According to DFT-HSE06, C5H10N7NaO2 (space group P-1, No. 2) has a computed least direct gap of 6.42 eV and a computed band gap with spin-orbit coupling of 6.36 eV.
At the DFT-HSE06 level, TbPmTl2Se4 (space group P2/m, No. 10) (remark: 4f levels left out) shows a computed least direct gap of 1.75 eV, a computed band gap with spin-orbit coupling of 1.58 eV and a computed least direct gap with spin-orbit coupling of 1.71 eV.
According to DFT-HSE06, EuGdAl3O7 (space group P21) has a computed least direct gap of 2.02 eV.
According to GW (G0W0@HSE06), NbHfO4 (space group P21/c, No. 14) has a computed least direct gap of 2.06 eV, a computed band gap with spin-orbit coupling of 1.84 eV, a quasiparticle weight at valence top of 0.79 and a quasiparticle weight at conduction bottom of 0.80.
At the DFT-HSE06 level, AgPd(CO3)2 (space group P-1) shows a computed least direct gap of 1.89 eV.
At the DFT-HSE06 level, CuSe3I (space group R-3m, No. 166) shows a computed least direct gap of 2.18 eV, a computed band gap with spin-orbit coupling of 1.93 eV and a computed least direct gap with spin-orbit coupling of 2.08 eV. In the lab, it shows a band gap of 1.95 eV.
At the DFT-HSE06 level, InGeWO6 (space group P42nm) shows a computed least direct gap of 2.29 eV.
At the DFT-r2SCAN level, ScCaF5 (space group C2/c, No. 15) shows a computed least direct gap of 7.22 eV.
According to DFT-HSE06, niobium pentafluoride (NbF5) (space group C2/m, No. 12) has a computed least direct gap of 7.00 eV and a computed band gap with spin-orbit coupling of 6.97 eV.
According to DFT-HSE06, C14H12CdO8S (space group P2/c, No. 13) has a computed least direct gap of 4.40 eV and a computed band gap with spin-orbit coupling of 4.40 eV.
According to DFT-HSE06, MoW3Te4Se4 (space group P3m1, No. 156) has a computed least direct gap of 0.58 eV, a computed band gap with spin-orbit coupling of 0.32 eV and a computed least direct gap with spin-orbit coupling of 0.32 eV.
At the DFT-HSE06 level, TiUNaO5 (space group C2/c, No. 15) shows a computed least direct gap of 3.86 eV.